- clean Si0.5Ge0.5(001)-(2×1) surface, pseudomorphically strained to Si (−2.0% strain), reaction SiH3CH3(g) → SiH2CH3* + H* (dissociative adsorption) at the two atoms of one dimer (bare Ge and bare Ge), 2.36 nm² cell: transition-state theory on RPBE//r2SCAN+rVV10 (remark: r2SCAN+rVV10 missed its lab check on barriers; one random arrangement of the alloy) log10(rate/s⁻¹) per free site from the gas at 1 Torr, 400 °C -3.8, log10(rate/s⁻¹) per free site from the gas at 1 Torr, 600 °C -2.3, log10(rate/s⁻¹) per free site from the gas at 1 Torr, 800 °C -1.3, log10(rate/s⁻¹) per free site from the gas at 1 Torr, 1000 °C -0.6
- F-covered amorphous Al2O3 (7.2 F atoms/nm²), ligand transfer F* + Hacac → acac* + HF, which hands acac to a top Al atom (originally bonded to 2 O and 2 F), 1.11 nm² cell: transition-state theory on r2SCAN+rVV10 (remark: this method missed its lab check on barriers; a higher saddle may lie on the way; one patch of a glass that a learned potential made; the barrier may be largely the molecule's release from another site; the surface is metastable, as it has a lower form) log10(rate/s⁻¹) per free site, from the gas at 1 Torr and 350 °C 3.1, base-10 logarithm of the forward rate constant in s⁻¹ at 150 °C, with the adsorbed state as the initial state -1.3, base-10 logarithm of the forward rate constant in s⁻¹ at 250 °C, with the adsorbed state as the initial state 1.3, base-10 logarithm of the forward rate constant in s⁻¹ at 350 °C, with the adsorbed state as the initial state 3.1
- H-covered In0.5Ga0.5P(001)-2×2, reaction PH3(g) + H* → PH2* + H2(g) (exchange with a surface group; the molecule's H atom bonds to the surface group's H atom, and the rest of the molecule stays on the surface) at a surface P atom, one H on each dimer, 1.28 nm² cell: transition-state theory on RPBE//r2SCAN+rVV10 (remark: not checked against measurements; one random arrangement of the alloy) log10(rate/s⁻¹) per free site from the gas at 1 Torr, 400 °C -10.1, log10(rate/s⁻¹) per free site from the gas at 1 Torr, 550 °C -7.8, log10(rate/s⁻¹) per free site from the gas at 1 Torr, 700 °C -6.1
- clean AlN(000-1)-(2×2) surface with Al adatoms, reaction SiH4(g) → SiH3* + H* (dissociative adsorption; SiH3 goes to the Al adatom and H to the N rest atom) at an adatom and the nearest rest atom (bare Al and bare N), 1.00 nm² cell: transition-state theory on ωB97M-V//r2SCAN+rVV10 (remark: r2SCAN+rVV10 missed its lab check on barriers; a lower path may exist) log10(rate/s⁻¹) per free site from the gas at 1 Torr, 1100 °C 4.5, log10(rate/s⁻¹) per free site from the gas at 1 Torr, 1350 °C 4.5, log10(rate/s⁻¹) per free site from the gas at 1 Torr, 1600 °C 4.4, base-10 logarithm of the rate constant (s⁻¹) at 1100 °C, with the adsorbed state as the initial state 11.7, base-10 logarithm of the rate constant (s⁻¹) at 1350 °C, with the adsorbed state as the initial state 11.8, base-10 logarithm of the rate constant (s⁻¹) at 1600 °C, with the adsorbed state as the initial state 11.9
- otherwise H-covered Si(001)-2×1, reaction Si2H6(g) → Si2H5* + H* (dissociative adsorption) at the two atoms of one dimer (bare Si and bare Si), 2.36 nm² cell: transition-state theory on r2SCAN+rVV10 (remark: this method missed its lab check on barriers) log10(rate/s⁻¹) per free site from the gas at 1 Torr, 400 °C 3.4, log10(rate/s⁻¹) per free site from the gas at 1 Torr, 600 °C 3.0, log10(rate/s⁻¹) per free site from the gas at 1 Torr, 800 °C 2.9, log10(rate/s⁻¹) per free site from the gas at 1 Torr, 1000 °C 2.7, base-10 logarithm of the rate constant (s⁻¹) at 400 °C, with the adsorbed state as the initial state 11.3, base-10 logarithm of the rate constant (s⁻¹) at 600 °C, with the adsorbed state as the initial state 11.5
- α-cristobalite SiO2(101) with 4.9 single silanols per nm², etch step (*O)3SiF + HF(g) → (*O)2SiF2 + *OH (HF breaking the Si-O back bond, with a neighbouring group of the surface as the proton's relay), 1.63 nm² cell: transition-state theory on ωB97M-V//r2SCAN+rVV10 (remark: r2SCAN+rVV10 missed its lab check on barriers) log10(rate/s⁻¹) per free site, from the gas at 1 Torr and 25 °C -21.0, log10(rate/s⁻¹) per free site, from the gas at 1 Torr and 250 °C -11.3, log10(rate/s⁻¹) per free site, from the gas at 1 Torr and 600 °C -6.2, base-10 logarithm of the forward rate constant in s⁻¹ at 25 °C, with the adsorbed state as the initial state -20.2, base-10 logarithm of the forward rate constant in s⁻¹ at 250 °C, with the adsorbed state as the initial state -6.6, base-10 logarithm of the forward rate constant in s⁻¹ at 600 °C, with the adsorbed state as the initial state 0.6
- clean Si(001)-2×1, reaction SiH4(g) → SiH3* + H* (dissociative adsorption; SiH3 goes to the C atom and H to the Si atom) at the two atoms of one dimer (bare Si and bare C), 2.36 nm² cell: transition-state theory on HSE06-D3(BJ)//r2SCAN+rVV10 (remark: r2SCAN+rVV10 missed its lab check on barriers) log10(rate/s⁻¹) per free site from the gas at 1 Torr, 600 °C 4.5, log10(rate/s⁻¹) per free site from the gas at 1 Torr, 800 °C 4.2, log10(rate/s⁻¹) per free site from the gas at 1 Torr, 1000 °C 4.1, base-10 logarithm of the rate constant (s⁻¹) at 400 °C, with the adsorbed state as the initial state 11.3, base-10 logarithm of the rate constant (s⁻¹) at 600 °C, with the adsorbed state as the initial state 11.4, base-10 logarithm of the rate constant (s⁻¹) at 800 °C, with the adsorbed state as the initial state 11.4
- β-Si3N4 (0001) surface with NH2 and NH densities of 6.0 and 6.0 nm⁻², respectively, reaction N-H* + SiH4 → N-SiH3* + H2 (first ligand exchange), 1.50 nm² cell: transition-state theory on ωB97M-V//r2SCAN+rVV10 with a CCSD(T) cluster correction (remark: r2SCAN+rVV10 missed its lab check on barriers) log10(rate/s⁻¹) per free site from the gas at 1 Torr, 100 °C -16.0, log10(rate/s⁻¹) per free site from the gas at 1 Torr, 200 °C -12.1, log10(rate/s⁻¹) per free site from the gas at 1 Torr, 300 °C -9.6, log10(rate/s⁻¹) per free site from the gas at 1 Torr, 400 °C -7.8, base-10 logarithm of the rate constant (s⁻¹) at 100 °C, with the adsorbed state as the initial state -9.5, base-10 logarithm of the rate constant (s⁻¹) at 200 °C, with the adsorbed state as the initial state -5.1
- Ge(111), with one Cl on each top Ge atom, etch step (*Ge)3GeCl + H(g) → (*Ge)2GeHCl + *Ge• (H• breaking the Ge-Ge back bond), 1.25 nm² cell: transition-state theory on RPBE//r2SCAN+rVV10 (remark: r2SCAN+rVV10 missed its lab check on barriers; semilocal DFT tends to lower or remove radicals' barriers; the saddle may be that of another motion) log10(rate/s⁻¹) per free site, from the gas at 1 Torr and 25 °C -1.5, log10(rate/s⁻¹) per free site, from the gas at 1 Torr and 250 °C 1.3, log10(rate/s⁻¹) per free site, from the gas at 1 Torr and 600 °C 2.9
- clean Si(001)-2×1 with one P atom at the nearest top-layer site of the same type, not bonded to the site, reaction SiH4(g) → SiH3* + H* (dissociative adsorption) at the two atoms of one dimer (bare Si and bare Si), 2.36 nm² cell: transition-state theory on RPBE//r2SCAN+rVV10 (remark: r2SCAN+rVV10 missed its lab check on barriers) log10(rate/s⁻¹) per free site from the gas at 1 Torr, 400 °C 0.0, log10(rate/s⁻¹) per free site from the gas at 1 Torr, 600 °C 0.7, log10(rate/s⁻¹) per free site from the gas at 1 Torr, 800 °C 1.2, log10(rate/s⁻¹) per free site from the gas at 1 Torr, 1000 °C 1.5
- bare (10-10)-oriented GaN substrate, etch step *NH + HF(g) → F (on 1 Ga) + *NH-H (HF splitting its H-F bond; once the site has reacted with 1 HF), 0.99 nm² cell: transition-state theory on RPBE//r2SCAN+rVV10 (remark: not checked against measurements; a higher saddle may lie on the way) log10(r/s⁻¹) for barrier crossing per vacant site from the gas at 1 Torr and 250 °C 0.5, log10(r/s⁻¹) for barrier crossing per vacant site from the gas at 1 Torr and 600 °C 1.4, log10 of the forward rate constant (s⁻¹) at 25 °C, starting from the adsorbed reactant -1.6, log10 of the forward rate constant (s⁻¹) at 250 °C, starting from the adsorbed reactant 4.7, log10 of the forward rate constant (s⁻¹) at 600 °C, starting from the adsorbed reactant 8.1
- Si(001)-(2×1) with H on the surrounding sites and one subsurface Sb atom right under the reaction site, reaction SiHCl3(g) → SiHCl2* + Cl* (dissociative adsorption) at the two atoms of one dimer (bare Si and bare Si), 2.36 nm² cell: transition-state theory on rev-vdW-DF2//r2SCAN+rVV10 (remark: r2SCAN+rVV10 missed its lab check on barriers; a lower path may exist) log10(rate/s⁻¹) per free site from the gas at 1 Torr, 400 °C 1.4, log10(rate/s⁻¹) per free site from the gas at 1 Torr, 600 °C 1.5, log10(rate/s⁻¹) per free site from the gas at 1 Torr, 800 °C 1.5, log10(rate/s⁻¹) per free site from the gas at 1 Torr, 1000 °C 1.6, base-10 logarithm of the rate constant (s⁻¹) at 400 °C, with the adsorbed state as the initial state 9.8, base-10 logarithm of the rate constant (s⁻¹) at 600 °C, with the adsorbed state as the initial state 10.3
- (100) surface of β-ZrF4, ligand transfer F* + BCl3 → Cl* + BFCl2, which hands Cl to a top Zr atom (originally bonded to 6 F; already with 2 Cl in place of as many F), 1.54 nm² cell: transition-state theory on rev-vdW-DF2//r2SCAN+rVV10 (remark: r2SCAN+rVV10 missed its lab check on barriers) log10(rate/s⁻¹) per free site, from the gas at 1 Torr and 150 °C -5.5, log10(rate/s⁻¹) per free site, from the gas at 1 Torr and 250 °C -4.2, log10(rate/s⁻¹) per free site, from the gas at 1 Torr and 350 °C -3.3, base-10 logarithm of the forward rate constant in s⁻¹ at 150 °C, with the adsorbed state as the initial state 1.9, base-10 logarithm of the forward rate constant in s⁻¹ at 250 °C, with the adsorbed state as the initial state 3.8, base-10 logarithm of the forward rate constant in s⁻¹ at 350 °C, with the adsorbed state as the initial state 5.1
- otherwise unpassivated GaAs(110) surface, reaction AsH3(g) + CH3* → AsH2* + CH4(g) (exchange with a surface group; the molecule's H atom bonds to the surface group's C atom, and the rest of the molecule stays on the surface) at a surface Ga atom, a neighbouring As bears H, 1.35 nm² cell: transition-state theory on rev-vdW-DF2//r2SCAN+rVV10 (remark: not checked against measurements; the barrier may be largely the molecule's release from another site) log10(rate/s⁻¹) per free site from the gas at 1 Torr, 400 °C -6.4, log10(rate/s⁻¹) per free site from the gas at 1 Torr, 550 °C -4.8, log10(rate/s⁻¹) per free site from the gas at 1 Torr, 700 °C -3.7, base-10 logarithm of the rate constant (s⁻¹) at 400 °C, with the adsorbed state as the initial state 0.2, base-10 logarithm of the rate constant (s⁻¹) at 550 °C, with the adsorbed state as the initial state 2.3, base-10 logarithm of the rate constant (s⁻¹) at 700 °C, with the adsorbed state as the initial state 3.8